Simulation summary

When Ca₂PtSi in #11 is calculated with GGA-PBEsol, the E_f is -0.8 eV/atom.
We ran r2SCAN+SOC on Hf₂Nb₂Ti₃C₇ in #166 (remark: doubtful: it includes the strain energy of another functional's geometry) and found that its E_f is -1.0 eV/atom.
We ran GGA-PBEsol on Sc₄PdAg₃ in #123 and found that its E_f is -0.5 eV/atom.
When Mg₂SeTe in #122 is calculated with HSE06, the E_f is -1.2 eV/atom.
We ran r2SCAN-L on Rh₂Al₅ in #194 (remark: doubtful: it includes the strain energy of another functional's geometry) and found that its E_f is -0.7 eV/atom.
When CoPdNi in #156 is calculated with r²SCAN, the E_f is 0.1 eV/atom.
We ran MS1 on CaAsP₂ in #2 and found that its E_f is -0.7 eV/atom.
We ran HSE06 on Ru₂Ni in #63 (remark: doubtful: it includes the strain energy of another functional's geometry) and found that its E_f is 0.2 eV/atom.
We ran r2SCAN+rVV10 on SrNi₄In₂ in #140 (remark: doubtful: it includes the strain energy of another functional's geometry) and found that its E_f is -0.2 eV/atom.
When Zr10Ga2CdIn3 in Fmm2 is calculated with r²SCAN, the E_f is -0.4 eV/atom.
When Zr₃AlSe in #63 is calculated with optPBE-vdW, the E_f is -0.7 eV/atom.
We ran BEEF-vdW on V2Pt3Pd in Cmmm (remark: doubtful: it includes the strain energy of another functional's geometry) and found that its E_f is -0.4 eV/atom.
When SrPbPt₂F₁₂ in #166 is calculated with HSE06, the E_f is -2.2 eV/atom.
When a 2D sheet of Hf₂Pt₃S₇Se₃ in #8 (layer number N = 1) is calculated with rVV10, the E_f is -0.7 eV/atom.
When PtCuZn₃ in #15 is calculated with r²SCAN, the E_f is -0.3 eV/atom.
We ran PET-OMat-S (machine-learned potential) on NbV₂Ir₅ in #38 and found that its E_f is -0.5 eV/atom.
We ran N12 on L12 Fe₃Pt in #221 (remark: doubtful: it includes the strain energy of another functional's geometry) and found that its E_f is 0.0 eV/atom.
When Co₄PdNi in #187 is calculated with GGA-PBEsol, the E_f is 0.1 eV/atom.
When Ag₂Al₂SSe₃ in #5 is calculated with PET-OMat-S (machine-learned potential), the E_f is -0.7 eV/atom.
We ran HSE06 on CsCNSe in Pnma and found that its E_f is -0.4 eV/atom.
When LaTiSb₂ in #129 is calculated with PET-MAD-S 1.6 (machine-learned potential), the E_f is -0.9 eV/atom.
When Cd₄FeOTe₃Se in #1 is calculated with r²SCAN, the E_f is -0.6 eV/atom.
We ran BLYP on SrY₃In₂ in #26 (remark: doubtful: it includes the strain energy of another functional's geometry) and found that its E_f is -0.3 eV/atom.
When La₂AsSb in #194 is calculated with MACE-MPA-0 (machine-learned potential), the E_f is -1.3 eV/atom.